Calculated properties

crystal & symmetry & system & theory & DOS within ~0.4 eV of E$_F$ [states/eV per atom] \\
\hline
WNb$_2$Si$_3$C$_6$ & P3m1, #156 & Sn replacing C (site 1 of 6), 1 out of 24 & HSE06 & 0.217 \\